DFT results

Within optB88-vdW, CoCu2 (P2/m) (remark: doubtful: it includes the strain energy of another functional's geometry) is found to have a ΔHf of 0.14 eV/atom.
A neutral Ag-on-Ni antisite (site 3 of 4) in Ni4AuAgIn6 (P2/m) (36-atom cell) was studied in HISS, where its electronic DOS in a window of about ±0.4 eV centered on the Fermi energy equals 0.309 states/eV per atom.
tetragonal HfZrPt2 (P4mm) was studied in r2SCAN+SOC, where its atomic volume equals 19.1 A^3/atom.
The (001) surface plane of monoclinic Ba2CuP2O8 (C2/m) (13.2 Å film) was studied in HISS (remark: not the ground state), where its EA equals 2.64 eV.
orthorhombic VRhAs (Pnma) was studied in DFT-r2SCAN, where its electronic DOS in a window of about ±0.4 eV centered on the Fermi energy equals 0.678 states/eV per atom, its spin polarization ratio near the Fermi energy equals 19.45 % and its largest local magnetic moment (spin contribution) equals 1.650 μ_B.
Within GAM, tetragonal CaAl2Te4 (P4/nbm) is found to have a total (electronic + ionic) dielectric constant of 17.6.
triclinic H6CdI2C2N2O2 (P-1) was studied in DFT (LDA), where its computed largest gap near EF equals 2.673 eV and its computed E_LUMO − E_HOMO equals 2.673 eV.
Within DFT-r2SCAN, a neutral Nb-on-Ga antisite in Nb2MoGa2 (P4/mbm) (30-atom cell, from the pure elements) is found to have an energy of formation of 3.42 eV.
Rb2WClBr5 (I4mm) was studied in mBEEF, where its ΔHf equals -1.25 eV/atom.
Within GAM, the (110) surface plane of orthorhombic InGaAlP3 (Cmc2_1) (11.6 Å film) is found to have an EA of 3.56 eV.
Within DFT-r2SCAN, a neutral O interstitial in BaSr2O (Fd-3m) (32-atom cell, from the pure elements) (remark: doubtful: the cells may be in different spin or electronic states, so their differences needn't come from the stated change) is found to have an energy of formation of -6.40 eV.
Within mBEEF, the (001) surface plane of monoclinic VB3 (C2/m) (11.0 Å film) is found to have an electronic DOS in a window of about ±0.2 eV centered on the Fermi energy of 0.464 states/eV per atom.
A neutral Ge interstitial in SnGeSi6 (P3m1) (32-atom cell, from the pure elements) was studied in DFT-PBEsol, where its energy of formation equals 2.80 eV.
A neutral missing titanium atom (v_Ti) in tetragonal TiMo5Pt2 (P-4m2) (32-atom cell) was studied in DFT-HSE06, where its electronic DOS in a window of about ±0.4 eV centered on the Fermi energy equals 0.719 states/eV per atom.
Within DFT-r2SCAN, the (100) surface plane of tetragonal Ag8Sb (I4/mmm) (13.0 Å film) is found to have a surface energy per unit area of 0.95 J/m².
Within DFT-HSE06, the (001) surface plane of orthorhombic CsClF2 (Pnnm) (9.7 Å film) is found to have an E_vac − E_VBM of 7.55 eV.
Within SCAN+rVV10, monoclinic GeSSe (P2_1/c) is found to have a computed Eg (direct) of 2.361 eV.
Within DFT-r2SCAN, the (11-20) surface plane of rhombohedral KLaSSe (R3m) (10.8 Å film) is found to have an E_vac − E_VBM of 4.46 eV.
The (110) surface of ReGaSi (P4/nmm) (4.5 Å film) was studied in DFT-PBEsol, where its surface energy per unit area equals 2.25 J/m².
Within r2SCAN+D3(BJ), monoclinic Ti2Sn3S4Se6 (Cm) is found to have an atomic volume of 23.5 A^3/atom.
Within HSEsol, the (10-10) surface plane of hexagonal Ti3Pd3Ge2Si (P-62m) (22.6 Å film) is found to have an electronic DOS in a window of about ±0.2 eV centered on the Fermi energy of 0.323 states/eV per atom.
monoclinic Sc2NO (C2/c) was studied in DFT-PBEsol, where its ΔHf equals -2.68 eV/atom.
Within DFT-r2SCAN, hexagonal CoPtNi6 (P-6m2) is found to have an electronic DOS in a window of about ±0.4 eV centered on the Fermi energy of 1.296 states/eV per atom, a spin polarization ratio near the Fermi energy of -75.97 % and a largest local magnetic moment (spin contribution) of 2.096 μ_B.
The (010) surface plane of monoclinic AgIn2Te3I (Cm) (8.9 Å film) was studied in DFT-PBEsol, where its surface energy per unit area equals 0.33 J/m².